DFT results

Mo<sub>3</sub>NPd<sub>2</sub> [P4<sub>1</sub>32, cubic], r2SCAN structure by PBEsol => Fermi velocity averaged over the Fermi surface 2.23 ×10⁵ m/s
electron-induced dipolar dissociation of gaseous WCl<sub>2</sub>(OH) into WCl<sub>2</sub>⁺ and OH⁻ by CCSD(T)//ωB97X-D3(BJ) (remark: not checked against measurements) => thermochemical threshold at 0 K 11.01 eV
the gas-phase dissociation SiPh(OMe)2 → Si(OMe)2 + Ph by PBE0-D3(BJ)//ωB97X-D3(BJ) (remark: not checked against measurements) => BDE(0 K) 2.24 eV
gas-phase insertion reaction of SiF<sub>2</sub> with TiF<sub>4</sub> giving Ti(SiF<sub>3</sub>)F<sub>3</sub> by PW6B95-D3(BJ)//ωB97X-D3(BJ) (remark: the same calculation in ωB97M-V missed its lab check on transition metals' reaction enthalpies) => 298 K reaction enthalpy -77.1 kJ mol⁻¹
amorphous InGaZnO_x (In/Ga/Zn molar ratio 3/1/1), Ga atom (bonded to 5 O; 3.23 Å from the defect) at an O vacancy holding one H (charge -1; as H on metal; the missing O was bonded to 2 In and 2 Zn; nearest metals Ga at 1.6 Å, In at 1.6 Å, Zn at 2.1 Å, Ga at 3.2 Å and Zn at 3.4 Å) by r2SCAN (remark: such values missed their lab check; a learned potential made the glass; it may ionize in a larger cell; metals trap two of the electrons, and in HSE06 such forms are almost never as stable as charge +1) => C_Q(⁷¹Ga) -15.7 MHz, EFG asymmetry parameter η 0.68
amorphous InGaZnO_x (In/Ga/Zn molar ratio 2/1/1), Ga atom (bonded to 4 O at 1.84 to 1.86 Å), defect-free, quenched sample 3 by r2SCAN (remark: such values missed their lab check; a learned potential made the glass) => C_Q(⁷¹Ga) -10.0 MHz, EFG asymmetry parameter η 0.83
one Pb atom on free-standing monolayer h-BN with a four-atom hole (one B and its three neighbours), at the transition state for passing through by r²SCAN+rVV10 (remark: the path didn't fully converge) => d<sub>⊥</sub> from the sheet mid-plane 0.00 Å, Bader charge on the Pb atom 0.18 e, Pb magnetic moment (Hirshfeld) 0.00 Bohr magnetons, total magnetic moment 0 Bohr magnetons, shortest Pb–B interatomic distance 2.46 Å, deformation energy of the sheet 0.76 eV
transition state of the gas-phase oxidative addition MoCp2 + SiH2Cl2 → MoH(SiHCl2)Cp2, triplet path by ωB97X-D3(BJ) => interatomic distance R(Si-H) of the cleaving bond 1.64 Å, Mayer bond order for the Si-H bond being cleaved 0.55, interatomic distance R(Mo-Si) of the incipient bond 2.52 Å, Mo–Si Mayer bond order (forming bond) 0.69, interatomic distance R(Mo-H) of the incipient bond 1.98 Å, Mo–H Mayer bond order (forming bond) 0.36
bare Si(100) slab with p(2×2) dimer buckling, F atom (bonded to Ta; F-Ta 1.83 Å) of intact adsorbed TaF5, coverage 0.85 per nm² by PBEsol ΔSCF on r²SCAN+rVV10 geometries (remark: its lab check passed, but had no case like this; partly dissociated, with a bond stretched by over 18%; less sure, as electrons probably drifted into a level that the hole pulls down) => fluorine 1s ionisation energy referred to the adsorbate-free surface's vacuum level after calibration against a single measured line 691.43 eV
gas-phase reaction B(OMe)3 + H2S → B(OMe)2(SH) + MeOH by transition-state theory on ωB97M(2)//PBE0-D3(BJ) (remark: not checked against measurements; the barrier from the reactants' complex may be much higher) => log10(k′/s⁻¹), with k′ the pseudo-first-order rate constant at 100 Pa co-reactant and 200 °C -11.2, log10(k′/s⁻¹), with k′ the pseudo-first-order rate constant at 100 Pa co-reactant and 300 °C -8.8, log10(k′/s⁻¹), with k′ the pseudo-first-order rate constant at 100 Pa co-reactant and 400 °C -7.0
HO<sub>2</sub>⁻-mediated Ge–Ge bond oxidation of the Ge model cluster GeF<sub>3</sub>–GeH<sub>3</sub> in water, 3 further explicit waters, etchant at 1 mol/L, multistep oxidation by ωB97M-V/SMD//B3LYP-D4 (remark: this method missed its lab check; no saddle was found, so a constrained structure stands in for it) => electronic energy of the first transition state (Ge-O bond formation) relative to the separated reactants -26.8 kJ mol⁻¹
molybdenum (Mo) [Im-3m, cubic], self-supporting film (orientation (100), thickness 1.73 nm), 11 atomic layers by PBEsol on rescaled r²SCAN geometries (remark: this method missed its lab check on elements' work functions) => work function 3.97 eV
inward hopping of C at the Ir (100) facet, 1.7 C atoms/nm², from its most stable site up to 2.15 Å deep to that 2.15 to 4.3 Å deep by BEEF-vdW + harmonic transition-state theory on rescaled rev-vdW-DF2 geometries and vibrations (remark: the real surface reconstructs, unlike this one) => log10 k (k in s⁻¹) at 200 °C -5.9, log10 k (k in s⁻¹) at 300 °C -2.6, log10 k (k in s⁻¹) at 400 °C -0.3
Pca2_1 ZrO<sub>2</sub>:(Y,Sc) with 6.25% Y and 6.25% Sc on the cation sublattice and 3.12% charge-compensating V_O on the O sublattice, stress-free, one quasi-random Zr28Y2Sc2O62 cell by HSE06 (remark: not checked against measurements; a more distorted form of the stress-free polar phase is lower) => calculated band-gap energy (counting any defect levels) 5.18 eV
zinc blende Ge<sub>0.5</sub>Si<sub>0.5</sub> [F-43m, cubic], Pt<sub>Si</sub> defect by DD-RSH-CAM (remark: spin-orbit coupling matters here, and is left out; less sure for a partly filled d or f shell) => (+/0) donor level above the valence band 0.22 eV, (+/0) donor level below the conduction band 0.79 eV, (0/-) acceptor level above the valence band 0.78 eV, (0/-) acceptor level below the conduction band 0.23 eV
amorphous HfO<sub>2</sub> surface with OH at an areal density of 6.7 nm⁻², C atom (bonded to O and 2 C; one of 2 alike) of intact adsorbed acetylacetone (enol), coverage 0.84 per nm² by r²SCAN ΔSCF on r²SCAN+rVV10 geometries (remark: not checked against measurements; one small patch, and a learned potential made the glass; less sure, as electrons probably drifted into a level that the hole pulls down) => C 1s BE relative to C coordinated to O and 2 C in acetylacetone vapor (1.25, 1.43 and 1.50 Å from the adjacent heavy atoms) -0.57 eV, final-state (screening) part of the C 1s shift (relative to C bonded to O and 2 C in gaseous Hacac, 1.25, 1.43 and 1.50 Å from its heavy neighbours) -1.42 eV